DFT results

Compound; Space group; Theory; Result
Ag2SbPS4; Cm; r²SCAN; "mean Bader basin volume (Ag) 21.4 Å³; mean Bader basin volume (Sb) 23.7 Å³; mean Bader basin volume (P) 16.0 Å³; mean Bader basin volume (S) 25.9 Å³"
TlPdBr3; C2/c; HSE06; "theoretical least direct gap 1.87 eV; theoretical band gap with spin-orbit coupling 1.70 eV; theoretical least direct gap with spin-orbit coupling 1.85 eV"
monoclinic Ca6As2PBr3; No. 12; r²SCAN+rVV10; "mean Bader basin volume (Ca) 14.6 Å³; mean Bader basin volume (As) 41.5 Å³; mean Bader basin volume (P) 39.1 Å³; mean Bader basin volume (Br) 39.7 Å³"
orthorhombic GaMg3As3; No. 62; r²SCAN; "field gradient Vzz (Ga) 2.22 ×10²¹ V/m²; field gradient's asymmetry (Ga) 0.05; quadrupole coupling size (Ga) 9.20 MHz; highest NQR line (Ga) 4.60 MHz"
NbVNi4; C2/m; r²SCAN; "states at the Fermi level per eV per atom of its element (Nb 4d) 0.60; states at the Fermi level per eV per atom of its element (V 3d) 0.95; states at the Fermi level per eV per atom of its element (Ni 3d) 0.50"
monoclinic Tl3Na9K; No. 12; r²SCAN; "resistivity times mean free path along worst axis 34.0 ×10⁻¹⁶ Ω m²; spin polarisation of current 19 %"
monoclinic Zn5Cu2Ni5; No. 12; r²SCAN; "unscreened plasma energy of free electrons 5.04 eV; least unscreened plasma energy over polarisations 4.02 eV; lowest plasmon 12.61 eV; plasmonic quality −ε1/ε2 at 633 nm 0.47; sunlight absorbed by an opaque piece 35 %; daylight through a 10 nm film 31 %"
Ru2NbIn; Fm-3m; r²SCAN; "mean Bader charge (Ru) -0.88 e; mean Bader charge (Nb) 1.31 e; mean Bader charge (In) 0.44 e"